First-principles data

monoclinic Tl₂PbBr₄ (C2/m), [100] axis strained uniaxially by -1.2% by r2SCAN meta-GGA → mean atomic volume 36.2 Å³ per atom
monoclinic Ru₂MoAl₇Co (Cm) by vdW-DF-C09 → magnetization M 0.13 Bohr magnetons per atom
hexagonal LuHI₂ (P6₃/mmc), using the LaHI₂ cell parameters by rev-vdW-DF2 → average nearest-neighbour interatomic distance 2.787 Å, Lu-site bond length averaged over the 3 nearest neighbours 2.426 Å
orthorhombic FeBi₃O₇ (C222₁) by HSE06 hybrid DFT (remark: not the ground state) → theoretical band gap 0.00 eV
CePt (Pm-3m) by DFT (PBEsol) → theoretical band gap 0.00 eV [experiment: CePt (CrB type, Cmcm): band gap 0 eV (a metal, no gap)]
pyrite-type GeN₂ (Pa3̄) by DFT (PBEsol) → electron band mass 0.51 m₀
tetragonal ZnTa₄In₅ (P4/mmm) by MACE-MPA-0 (machine-learned potential) (remark: without LO-TO splitting) → maximum zone-center phonon frequency (no LO-TO splitting) 145 cm-1
trigonal HfZr₂S₆ (P3̄1m) by r2SCAN+D3(BJ) → enthalpy of formation -1.88 eV atom⁻¹
LaHgPb (P63mc) by r2SCAN meta-GGA → enthalpy of formation -0.57 eV atom⁻¹
AsCl3 (R-3) by B1WC → theoretical E_g^dir 5.105 eV
tetragonal PbMgPF (P4/nmm), using the BaMgPF cell parameters by r2SCAN+rVV10 → average nearest-neighbour interatomic distance 2.610 Å, Pb-site bond length averaged over the 4 nearest neighbours 2.598 Å
hexagonal MoNi₅ (P6̄2m), at a pressure of 5 GPa by r2SCAN meta-GGA → volume change -1.943 %
monoclinic Cs₂CdSnTeSe₃ (P2₁) by DFT (PBEsol) → mean atomic volume 33.8 Å³ per atom
orthorhombic WNi₂ (Cmcm) by MS-PBEl → electronic DOS in a window of about ±0.2 eV centered on the Fermi energy 0.731 states/eV per atom
ZrTi2Mo (P4/mmm) by DFT (PBEsol) → mean atomic volume 17.4 Å³ per atom
tetragonal Co₆SnTeSe (I4mm), FM by r2SCAN meta-GGA → magnetization M 0.72 Bohr magnetons per atom
monoclinic SnPTe₃ (P2₁/m) by PET-MAD-S 1.6 (machine-learned potential) → enthalpy of formation -0.01 eV atom⁻¹
Na3LiSe4 (Amm2) by vdW-DF3-opt2 → mean atomic volume 27.4 Å³ per atom
orthorhombic Hf₃Si (Pmmn) by HSE06 hybrid DFT → theoretical band gap 0.00 eV
tetragonal FePdPt₂Ni₄ (P4̄m2), at a pressure of 3 GPa by DFT (PBEsol) → lattice constant a 3.637 Å, unit-cell edge length c 14.72 Å, crystal density 13.43 g/cm^3, average nearest-neighbour interatomic distance 2.545 Å, minimum first-shell coordination distance d_min of Ni 2.522 Å, longest Ni–neighbour distance in the first coordination sphere 2.664 Å
rhombohedral manganese telluride (R3̄m) by DFT-LDA → electronic DOS in a window of about ±0.4 eV centered on the Fermi energy 0.558 states/eV per atom, largest single-site spin moment (m_max) 3.814 Bohr magnetons [experiment: MnTe (NiAs type, P63/mmc): ordered moment 5 μB (for Mn)]
orthorhombic BeMg₂SeTe₂ (Imm2), +2.4% (010) biaxial strain, out-of-plane dimension fixed by PBEsol+SOC → theoretical E_g^dir 1.609 eV
hexagonal strontium digallide (P6/mmm), uniaxial ε_[11̄00] = +4.5%, ε_⊥ = 0 by PBEsol+D3(BJ) (remark: doubtful) → ΔE vs. the undeformed cell 17.82 meV atom⁻¹
monoclinic Bi₂InS₄Cl (C2/m) by r2SCAN meta-GGA (remark: doubtful) → hole conductivity effective mass (directional harmonic mean) 0.856 m₀